1. NaHg2GaS4 (I-42m), in the AgHg2GaS4 lattice: PET-MAD-S 1.6 (machine-learned potential) incompressibility 58 GPa
2. RuCo7 (Pmmm): SevenNet-0 (machine-learned potential) incompressibility 185 GPa
3. RuPt4NiGe4 (Amm2): PET-OMat-S (machine-learned potential) incompressibility 160 GPa
4. TaPd3 (Pmmn): r²SCAN incompressibility 226 GPa
5. Fe2Rh3Pt2Ni (Amm2): PET-OMat-S (machine-learned potential) incompressibility 142 GPa
6. Cs3NaNb4O12 (Im-3m): GGA-PBEsol incompressibility 183 GPa
7. IrCu15 (P-6m2): GGA-PBEsol incompressibility 178 GPa
8. AgCu2PTe4 (I-42m): N12 incompressibility 53 GPa
9. CaNi3Si2 (P6/mmm): SevenNet-l3i5 (machine-learned potential) incompressibility 127 GPa
10. Zn4Sn2Te3Se3 (C2/m): PET-OMat-S (machine-learned potential) incompressibility 31 GPa
11. Sn3Zn2Te5 (R-3m): PET-OMat-S (machine-learned potential) incompressibility 42 GPa
12. HfFe4Pd (F-43m): HSE incompressibility 140 GPa
13. RuGe2 (Cmce): PET-OMat-S (machine-learned potential) incompressibility 133 GPa
14. Cd2HgTe3 (P3m1): GGA-PBEsol incompressibility 42 GPa
15. In4Ga3As6Sb (R3m): SevenNet-l3i5 (machine-learned potential) incompressibility 47 GPa
16. Ba2CaSe2F2 (P-4m2): r²SCAN incompressibility 45 GPa